DFT results

* tetragonal P42/nmc ZrO2 with Lu substituting 6.25% of the cation sites and charge-compensating vacancies on 1.56% of the O sites, on a (001) polar-phase template at -2% epitaxial strain, in its own energetically favored orientation, one Zr30Lu2O63 quasirandom configuration: HSE06 on r²SCAN+rVV10 geometries (remark: not checked against measurements) E_HOMO − E_HOMO(polar Pca2_1 film), anion-aligned -0.04 eV, ΔE_C relative to the polar Pca21 film (aligned at the anions) 0.65 eV
* Hf0.5Zr0.5O2 + 6.25 at.% Ca (cation basis), orthorhombic Pbca, antipolar, with 3.12% of O sites empty to balance the dopant charge, on a (001) polar-phase template at 0% epitaxial strain, in its own energetically favored orientation, one Hf15Zr15Ca2O62 quasirandom configuration: HSE06 on r²SCAN+rVV10 geometries (remark: not checked against measurements) E_HOMO − E_HOMO(polar Pca2_1 film), anion-aligned -0.11 eV, ΔE_C relative to the polar Pca21 film (aligned at the anions) 0.07 eV